DFT results

YHfC4 (Pmmm, orthorhombic), +1% biaxial strain in the (001) plane, other dimensions held by PBEsol => avg. NN distance rNN 1.894 angstrom, d_min(Y–first shell) 2.746 angstrom, maximum first-shell Y–neighbour separation r_max 2.932 angstrom
Na2BaNBr (P4/mmm, tetragonal), on the lattice of Na2BaNI by PBEsol => avg. NN distance rNN 2.713 angstrom, mean Br-site bond distance (CN = 12) 3.584 angstrom
Ba3HfTiO7 (I4mm), on the lattice of Sr3HfTiO7 by r2SCAN => avg. NN distance rNN 2.131 angstrom, average Ba-site bond length (first coordination sphere) 2.784 angstrom
ZrTiO4 (Pmma, orthorhombic), +1.5% uniaxial strain along [010], other dimensions held by PBEsol => avg. NN distance rNN 1.992 angstrom, d_min(Zr–first shell) 2.038 angstrom, maximum first-shell Zr–neighbour separation r_max 2.198 angstrom
In3Ag3P2 (Pmmm, orthorhombic), on the lattice of Na3Ag3P2 by PBEsol => avg. NN distance rNN 2.591 angstrom, average In-site bond length (first coordination sphere) 2.720 angstrom
VTe2, 2D form by PBE => avg. NN distance rNN 2.720 angstrom, thickness between the outermost atoms 3.506 angstrom, cell parameter a 3.602 angstrom, mean V-site bond distance (CN = 6) 2.720 angstrom
CaCu5-type SrPt5, on the lattice of CaPt5 by PBEsol => avg. NN distance rNN 2.731 angstrom, mean Sr-site bond distance (CN = 18) 3.318 angstrom
Si11C (Cm, monoclinic), +1.5% shear strain between [010] and [001] by r2SCAN => avg. NN distance rNN 2.204 angstrom, d_min(Si–first shell) 1.977 angstrom, maximum first-shell Si–neighbour separation r_max 2.442 angstrom
HfZr2TiO8 (P-42m, tetragonal), +1.5% biaxial strain in the (001) plane, other dimensions held by PBE => avg. NN distance rNN 2.010 angstrom, d_min(Ti–first shell) 1.877 angstrom, maximum first-shell Ti–neighbour separation r_max 1.877 angstrom
NbSSe, sheet, +1% biaxial strain in its plane by PBEsol => avg. NN distance rNN 2.506 angstrom, thickness between the outermost atoms 3.198 angstrom, d_min(Nb–first shell) 2.458 angstrom, maximum first-shell Nb–neighbour separation r_max 2.603 angstrom
Ga4PAs3 (P-4m2, tetragonal), on the lattice of Al4PAs3 by PBEsol => avg. NN distance rNN 2.429 angstrom, mean Ga-site bond distance (CN = 4) 2.437 angstrom
HfZrSe6, 2D form, +2% biaxial strain in its plane by PBEsol => avg. NN distance rNN 2.551 angstrom, thickness between the outermost atoms 6.047 angstrom, d_min(Zr–first shell) 2.732 angstrom, maximum first-shell Zr–neighbour separation r_max 2.884 angstrom
WMoO6, 2D form, -0.8% biaxial strain in its plane by PBEsol => avg. NN distance rNN 1.796 angstrom, thickness between the outermost atoms 6.400 angstrom, d_min(W–first shell) 1.699 angstrom, maximum first-shell W–neighbour separation r_max 1.928 angstrom
La2O3 (P-4m2, tetragonal), on the lattice of Gd2O3 by PBEsol => avg. NN distance rNN 2.311 angstrom, mean La-site bond distance (CN = 6) 2.328 angstrom
WAsBr, 2D form, +0.5% biaxial strain in its plane by PBEsol => avg. NN distance rNN 2.583 angstrom, thickness between the outermost atoms 3.929 angstrom, d_min(W–first shell) 2.561 angstrom, maximum first-shell W–neighbour separation r_max 3.112 angstrom
AlBN2 (P-6m2, hexagonal), on the lattice of GaBN2 by r2SCAN+rVV10 => avg. NN distance rNN 1.655 angstrom, mean Al-site bond distance (CN = 3) 1.655 angstrom